Task: estimate the HSE06 hybrid DFT result for CaCu₂Te₂ (space group P3̄m1, #164).
Answer: calculated electronic band gap 1.9 eV